Computed values

gaseous RuOBr, name: bromooxoruthenium
functional: r2SCAN-D4//ωB97X-D3(BJ)
remark: a ground state's spin is unsure
doublet-state electronic energy with respect to the quartet state: 0.22 eV

Ru(0001) with 1.0 F per nm² on its terrace, etch step *Ru + *F → RuF(g) (the Ru is an adatom, and takes F from the terrace), 1.01 nm² cell
functional: RPBE//r2SCAN+rVV10
remark: not checked against measurements; its electronic state is in doubt; the saddle may be that of another motion
activation energy: 0.08 eV
transition-state energy relative to the adsorbed products: -0.02 eV

an O vacancy with added H near the interface of amorphous HfO2 on amorphous In2O3, 5.4 Å into the amorphous HfO2 from interface 1
functional: hybrid DFT (HSE06)
remark: one site in one model; not checked against measurements
binding energy of H relative to a free H atom (positive if bound), charge state +1 before and after binding: 3.78 eV

Sn<sub>4</sub>P<sub>3</sub> in R-3m, no. 166, structure optimized with r2SCAN
functional: HSE06 + Boltzmann transport with a constant mean free path
remark: not checked against measurements
transverse orbital magnetoresistance ratio averaged over three axes for field times mean free path of 100 T nm: 4.3 %
transverse orbital magnetoresistance ratio averaged over three axes for field times mean free path of 1000 T nm: 83 %
orbital contribution to the longitudinal magnetoresistance at Bλ = 100 T nm, averaged over x, y and z: 2.0 %
orbital contribution to the longitudinal magnetoresistance at Bλ = 1000 T nm, averaged over x, y and z: 41 %

IrSi(011) surface reaction cyclo[CH<sub>2</sub>CH<sub>2</sub>CH<sub>2</sub>CH<sub>2</sub>CH<sub>2</sub>CH<sub>2</sub>CH<sub>2</sub>CH<sub>2</sub>]* → cyclo[CH<sub>2</sub>CH<sub>2</sub>CH<sub>2</sub>CH<sub>2</sub>CH<sub>2</sub>CH<sub>2</sub>CH<sub>2</sub>CH]* + H* (silicon termination, unit cell with b < a < c)
functional: RPBE//rev-vdW-DF2
remark: not checked against measurements
reaction energy relative to isolated adsorbed species, without coadsorbate interactions: -0.20 eV

dissociative electron attachment to gas-phase IrO<sub>2</sub>Cl<sub>2</sub> yielding IrOCl<sub>2</sub>⁻ + O
functional: PBE0-D3(BJ)//ωB97X-D3(BJ)
remark: not checked against measurements
0 K thermochemical threshold energy: 0.35 eV

gaseous GaCl3(OMe2)⁺, doublet, cation of: trichloro(dimethyl ether)gallium
functional: ωB97X-D3(BJ)
widest Cl–Ga–O angle: 111 deg

α-cristobalite SiO2(101) with 2.4 OSiMe3 and 2.4 OH per nm², reaction O-H* + HfCl4 → O-HfCl3* + HCl (first ligand exchange), cell cross-section 1.63 nm² parallel to the surface
functional: RPBE//r2SCAN+rVV10
remark: r2SCAN+rVV10 missed its lab check on barriers
activation energy from the adsorbed state: 0.74 eV
apparent barrier referenced to separated reactants: 2.01 eV
energy barrier of the reverse surface reaction, from adsorbed products: 0.26 eV
maximum uphill energy along the full pathway through desorption, from any state to any later one: 2.01 eV

the gas-phase dissociation GeF2(OH) → GeF(OH) + F
functional: r2SCAN-D4//ωB97X-D3(BJ)
remark: not checked against measurements
bond dissociation energy at 0 K: 3.14 eV

amorphous InGaZnO4 (cooled at 270 K/ps), H atom (of a hydroxyl; nearest O at 0.974 and 2.37 Å; its O has Ga at 1.95 Å (which has 4 O), In at 2.29 Å (6 O)) at interstitial H (charge -1; as a hydroxyl; nearest metals Ga at 2.4 Å, In at 2.5 Å, Zn at 2.6 Å, In at 2.7 Å and Zn at 2.7 Å)
functional: HSE06 on r2SCAN geometries
remark: such values missed their lab check, which had only other elements; a learned potential made the glass; it may ionize in a larger cell; metals trap two of the electrons, and in HSE06 such forms are almost never as stable as charge +1; includes a lasting rearrangement of the glass
²H C_Q: 0.275 MHz
EFG asymmetry parameter η: 0.06

one yttrium atom on an unsupported 1H-phase MoSe<sub>2</sub> monolayer with one selenium vacancy on the upper side, at the site where it settles coming from above, 80 atoms per repeat unit of the sheet
functional: r2SCAN+rVV10
ε<sub>HOMO</sub> relative to E<sub>vac</sub> on the atom's side: -4.71 eV
absolute LUMO level on the vacuum scale, atom side: -4.18 eV

gaseous Ru(EtCp)(dmpd), dmpd: 2,4-dimethylpentadienyl
functional: ωB97M-V//PBE0-D3(BJ)
spin multiplicity of the lowest-energy spin state: 1

a-HfO<sub>2</sub> (F coverage: 6.7 nm⁻²), MoF6 adsorbed, 1.19 nm² supercell, gas pressure 10 Pa
functional: transition-state theory on optB88-vdW//r2SCAN+rVV10
remark: not checked against measurements; includes a rearrangement of the surface; one patch of a glass that a learned potential made; the slab has a lower form
base-10 logarithm of the equilibrium fractional coverage of the intact adsorbate at 250 °C, without reactions: -2.4

bare Ru(0001) versus amorphous SiO2 with 4.1 OH per nm², initial uptake of tricarbonyl(trimethylenemethane)ruthenium after the inhibitor butylamine (100 Pa; a layer with a one-molecule gap in each cell wherever it stays), precursor at 10 Pa
functional: transition-state theory on optB88-vdW//r2SCAN+rVV10 (no better than guessing on published processes)
remark: r2SCAN+rVV10 missed its lab check on sticking probabilities; first steps on ideal surfaces, not a film's selectivity; one patch of a glass that a learned potential made; the reference surface relaxed to a lower form; the slab has a lower form; this approach missed its lab check on selectivity; uptake on Ru(0001) may be too high
base-10 logarithm of the uptake rate on Ru(0001) relative to SiO<sub>2</sub> at 150 °C: 4.6

octafluorocyclobutane adsorbed on Si(100)-(2×1), with one F on each dimer atom, not dissociated, surface concentration 0.85E14 cm-2
functional: r2SCAN+rVV10
remark: not checked against measurements
adsorption energy (negative if bound): -0.41 eV

Ge(100)-(2×1), with one Cl on each dimer atom, etch step (*Ge)2GeCl2 + HCl(g) → (*Ge)GeCl3 + *GeH (HCl breaking the Ge-Ge back bond; once the site has reacted with 1 Cl2), 1.28 nm² cell
functional: RPBE//r2SCAN+rVV10
remark: r2SCAN+rVV10 missed its lab check on barriers; a lower path may exist; includes the strain of a crowded layer
activation energy from the adsorbed state: 1.11 eV
energy of the TS referenced to the separated reactants: 1.18 eV
reverse activation energy: 1.04 eV
E<sub>a</sub>,overall (largest rise from any state to a later one): 1.18 eV

Te_P point defect in unsupported 1L black phosphorus
functional: hybrid DFT (HSE06)
remark: a charge is only barely stable
preferred charge state when the Fermi level lies at the middle of the band gap: 0.00 e
upper end of the range of stable charges: 1 e
lowest accessible stable charge state q: -1 e

ZrO<sub>2</sub>:Sr (Pca2₁, 3.12% cation-site substitution, 1.56% of O sites vacant for charge balance), (001) thin film, in-plane biaxial strain +2%, one Zr<sub>31</sub>SrO<sub>63</sub> quasirandom supercell, homogeneous ferroelectric switching along the Pbcm path in which O²⁻ penetrates the cation planes
functional: r2SCAN+rVV10
mean distance moved by the anions relative to the cations: 0.732 Å
path-averaged dynamical charge of the anion: -2.07 e

Al<sub>6</sub>Re in Cmcm, no. 63, crystal structure from r2SCAN, cell edges b, a, c in order of increasing length
functional: DFT (r2SCAN)
average carrier speed at the Fermi level: 6.06 ×10⁵ m/s

single gas-phase pair of neutral P and Co atoms, lowest state found, V(r)/(Z_1Z_2e²/4πε_0r)
functional: scalar-relativistic r2SCAN
remark: not checked against measurements; r2SCAN's free Co atom has a configuration that isn't the lowest in CCSD(T)
screening function of the repulsive pair potential at 1.4 Å: 0.00137
screening function of the repulsive pair potential at 1.5 Å: 0.000591
screening function of the repulsive pair potential at 1.6 Å: 2.87e-05
screening function of the repulsive pair potential at 1.8 Å: -0.000652
screening function of the repulsive pair potential at 2 Å: -0.000926

the aqueous cleavage of the In-O bond of In(OH)2(H2O)-OGa(OH)2(H2O) (a cluster model of an oxide of In, Ga, Zn or Sn, such as IGZO or ITO) by H3PO4, 3 further explicit waters, etchant at 1 mol/L, a path on which the metal first binds the new group
functional: ωB97M-V/C-PCM//B3LYP-D4
remark: this method missed its lab check; includes the metal's uptake of water; the metal may hold too few waters; forms with a further bridge, which can be much lower, were left out
Gibbs free energy change from the separated reactants to the product complex at 25 °C: -60.1 kJ mol⁻¹

single gas-phase pair of neutral Mg and Cs atoms, head-on impact, CM-frame energies, lowest electronic state obtained
functional: scalar-relativistic ωB97M-V
remark: not checked against measurements
r<sub>min</sub>(E = 1 eV): 2.900 Å
r<sub>min</sub>(E = 3 eV): 2.354 Å
r<sub>min</sub>(E = 10 eV): 1.834 Å
r<sub>min</sub>(E = 30 eV): 1.454 Å
r<sub>min</sub>(E = 100 eV): 1.065 Å
r<sub>min</sub>(E = 300 eV): 0.790 Å

WF<sub>6</sub>/TiN(100) adsorption system with a bare substrate, not dissociated, surface concentration 0.86E14 cm-2
functional: r2SCAN+rVV10
remark: this method missed its lab check
adsorption energy (negative if bound): -3.66 eV

silicon-rich hydrogenated amorphous silicon nitride (SiN:H) with 13% H (modelled as Si52N56H16), reaction Si-N + NH3 → Si-NH2 + H-N of one molecule with one Si-N bond, at one 1.83 Å bond picked for a low product, with the attacked Si bonded to 3 N and 1 Si, and the leaving N to 3 Si at angles of 114° and 125° to the bond
functional: transition-state theory on r2SCAN+rVV10
remark: not checked against measurements; the glass is a bond-switching model; may be several orders of magnitude too high; no tunnelling or back reaction
log10 of the first-order rate constant in s⁻¹ at 25 °C for a molecule adjacent to the bond: -6.4
log10 of the reaction rate per bond in s⁻¹ at 25 °C, in equilibrium with the gas at 1 bar: -7.0

NH<sub>2</sub>/NH-terminated amorphous Si<sub>3</sub>N<sub>4</sub> (4.3 NH<sub>2</sub>/nm², 4.3 NH/nm²), reaction Mo(CO)6 → Mo(CO)5* + CO at a full inhibitor layer of benzenethiol (bound by PhSH + NH2* → C6H5S* + NH3; 3.4 per nm²), less one molecule per cell,, cell footprint 1.16 nm²
functional: r2SCAN+rVV10
remark: an unconfirmed saddle; one patch of a glass that a learned potential made; the slab has a lower form
d(Mo–N) of the reacting pair at the TS: 2.91 Å
d(Mo–C) of the reacting pair at the TS: 2.76 Å

aqueous cleavage of the Si-O bond of Si(OH)-O at a corner of the prism Si6O9, on the edge between its two triangles, whose other corners bear H (a cluster model of SiO2) by HF, 3 additional explicit water molecules, 1 M etchant, associative mechanism
functional: r2SCAN-D4/SMD//B3LYP-D4
remark: this method missed its lab check
Gibbs free energy change from the separated reactants to the product complex at 25 °C: 5.1 kJ mol⁻¹

aqueous cleavage of the Si-H bond of Si(OSiH3)3-H (a cluster model of silicon's native oxide) by HF with acetic acid, 3 extra explicit H2O, [preassociated etchant] = 1 M, associative mechanism
functional: ωB97M-V/SMD//B3LYP-D4
remark: this method missed its lab check
free energy of activation ΔG<sub>act</sub> (25 °C, max. rise from reactants or any prior minimum): 80.9 kJ mol⁻¹
log10 of the per-bond transition state theory rate in s⁻¹ at 25 °C with 1 M preformed etchant complex: -1.4

the gas-phase dissociative electron attachment e⁻ + SeMe(CF3) → Se(CF3) + CH3⁻
functional: CCSD(T)//ωB97X-D3(BJ)
remark: not checked against measurements
0 K thermochemical threshold energy: 2.75 eV

gas-phase reaction Al(CH3CH(CH2)CH3)F2 → AlF2 + CH3CH(CH2)CH3
functional: a collision-limit estimate on ωB97M(2)//PBE0-D3(BJ) with Lindemann falloff
remark: not checked against measurements
log10 of the upper-bound first-order rate constant (s⁻¹) at 300 °C under 100 Pa of N<sub>2</sub>: -11.2

gaseous ZrCl3(dmp), name: trichloro(3-dimethylaminopropyl)zirconium
functional: ωB97M-V without VV10//ωB97X-D3(BJ)
permanent dipole moment: 6.27 D

single gas-phase pair of neutral Cr and Co atoms, lowest-lying state found, measured from the free-atom dissociation limit
functional: scalar-relativistic MP2
remark: not checked against measurements; less sure, as one determinant describes the pair poorly
two-body interaction energy at 1.8 Å separation: -0.136 eV
two-body interaction energy at 2 Å separation: -0.156 eV

ordered Hf<sub>0.5</sub>Zr<sub>0.5</sub>O<sub>2</sub> in Pc, no. 7, Hf-site Ti, polar orthorhombic phase, Hf and Zr in alternate (001) planes, charge +2, spin 1, about C1 symmetry, nucleus: O with 1 Ti at 1.94 Å, 2 Zr at 2.16 to 2.36 Å and 1 Hf at 2.31 Å, 2.66 Å from the atom with the most spin
functional: r2SCAN on HSE06 geometries
remark: a lower, rearranged state exists; in a test radical the isotropic part was over 25% off the all-electron value
isotropic ¹⁷O HFCC: -3.15 MHz
uniaxial hyperfine constant b of the oxygen-17 nucleus (A∥ = a + 2b): -3.18 MHz